1. CH2CHCH2* → CH2CCH2* + H* on Ru(0001): rev-vdW-DF2 (remark: not checked against measurements) surface reaction energy ΔE, each adsorbate in its own cell -0.11 eV